| Compound | Symmetry | Functional | Result |
|---|---|---|---|
| Pt5Zn2Ge | Pbam | r2SCAN meta-GGA | shear modulus 69.4 GPa; Young's modulus 188 GPa; Poisson ratio 0.35; density 16.7 g/cm³; hydrostatic bulk modulus 210 GPa; universal anisotropy index 0.36 |
| K2NaLiTe2 | Ibam | r2SCAN+rVV10 shifted to the HSE06 gap | refractive index at long wavelengths 2.07; electronic permittivity 4.28; refractive index at 589 nm 2.20; birefringence at long wavelengths 0.017; birefringence at 589 nm 0.021; Abbe number 11 |
| BrCl3Ru | C2/m, No. 12 | r2SCAN+rVV10 | electron mass (at 2° from c) 1.9 m_e; electron mass (along b) 3.9 m_e; electron mass (at 2° from the normal to the bc plane) 7.2 m_e |
| C10H11BrN3O3Re | P-1, No. 2 | r2SCAN+rVV10 | mean Bader charge (Re) 1.55 e; mean Bader charge (C) 0.46 e; mean Bader charge (O) -1.22 e; mean Bader charge (N) -1.03 e; mean Bader charge (H) 0.11 e; mean Bader charge (Br) -0.61 e |
| As7Ga8P | F-43m, No. 216 | HSE06 hybrid DFT | calculated band gap 1.50 eV |
| KMg4Mn6O15 | Im-3m, No. 229 | r2SCAN+U | volume 10.9 Å³/atom |
| EuAs2O6 | P-31m | r2SCAN meta-GGA | electrons per atom (filled shells, As 4p) 1.2; band centre from the Fermi level (filled shells, As 4p) -9.35 eV; electrons per atom (filled shells, O 2p) 4.7; band centre from the Fermi level (filled shells, O 2p) -6.52 eV |
| C12H14O10 | P-1, No. 2 | r2SCAN+rVV10 | energy above hull 165 meV/atom; cohesive energy 4.90 eV/atom; density 1.66 g/cm³ |
| BaMg10Zn2 | Fmmm, No. 69 | r2SCAN meta-GGA | formation energy -0.07 eV/atom |
| CuHfInS3 | Cmcm, No. 63 | HSE06 hybrid DFT | calculated least direct gap 1.51 eV; calculated band gap with spin-orbit coupling 1.47 eV; calculated least direct gap with spin-orbit coupling 1.51 eV |
| Nb2V3As2 | C2/m | r2SCAN meta-GGA | magnetisation 0.045 T; spin polarisation at Fermi level 4 % |
| MnNbO3 | P-1, No. 2 | r2SCAN+U shifted to the HSE06 gap | refractive index at 589 nm (at 55° from c) 2.38; refractive index at 589 nm (at 22° from a) 2.83; refractive index at 589 nm (at 30° from b) 3.06 |